First-principles data

With r2SCAN, we obtain for trigonal Th2NH3 [P-3m1] a formation energy from the elements of -0.92 eV per atom.
Calculations on monoclinic Ta2HfSrO8 [P2/c] with HSE06 yield a formation energy from the elements of -3.21 eV per atom.
Calculations on triclinic Li2(H2PO4)2·H2O [P1] with r²SCAN+D4 yield a formation energy from the elements of -1.79 eV per atom.
Calculations on cubic IrLi [Fd-3m] with PBE yield a formation energy from the elements of -0.12 eV per atom.
With PBE, we obtain for tetragonal WTaC [P4/mmm] a formation energy from the elements of -0.38 eV per atom.
With PBE, we obtain for monoclinic Tl4CsI5 [C2/m] a formation energy from the elements of -0.83 eV per atom.
With HSE06, we obtain for orthorhombic vanadium monoxide (VO) [Pmmn] a formation energy from the elements of -2.48 eV per atom. As measured, VO (face-centred cubic, Fm-3m) has a formation enthalpy of -431.8 kJ/mol (298 K).
Calculations on LiSc2Al [Fm-3m] with PBE yield a formation energy from the elements of -0.23 eV per atom.
Calculations on double perovskite RuLuBa2O6 with PBE yield a formation energy from the elements of -2.46 eV per atom.
With PBE, we obtain for cubic Fe2Mg [Fd-3m] a formation energy from the elements of 0.09 eV per atom.
With r²SCAN+rVV10, we obtain for rhombohedral germanium diiodide (GeI2) [R-3m] a formation energy from the elements of -0.31 eV per atom. When GeI2 (P-3m1) is measured, the formation enthalpy is -92 kJ/mol (298 K).
Calculations on cubic ordered CsHg0.5Cd0.5F3 [Fm-3m] with r2SCAN yield a formation energy from the elements of -2.46 eV per atom.